With rev-vdW-DF2, we obtain for the band of the O-H stretch of weakly hydrogen-bonded OH bonded to Si (3 modes per cell) at the reacting site after the step O-SiMe3* + SiCl4 → O-SiCl3* + SiMe3Cl (earlier: SiMe3(NMe2) binds at O-H and loses NMe2 as HNMe2) on OH-terminated α-cristobalite SiO2(101) with 4.9 single Si-OH groups per nm² (1.6 nm² cell) (remark: such values missed their lab check in r2SCAN+rVV10; the product may have lower forms) an intensity-weighted average harmonic wavenumber of 3620 cm-1.

Calculations on the band of the bend of OH bonded to two Zn (the lower in wavenumber of 2 such; one mode per cell) at the reacting site after the step O-H* + O-AlCl2* → (O)2AlCl* + HCl (earlier: AlCl3 monomer binds at O-H and loses Cl as HCl) on OH-terminated amorphous InGaZnO4 (6.9 OH nm⁻²) (1.2 nm² cell) with r²SCAN+rVV10 (remark: such values missed their lab check in r2SCAN+rVV10; one small patch, and a learned potential made the glass; other bonds also changed, which the equation doesn't show; the product may have lower forms) yield a harmonic frequency of 741 cm-1 and a harmonic wavenumber after deuteration (H → D) of 569 cm-1.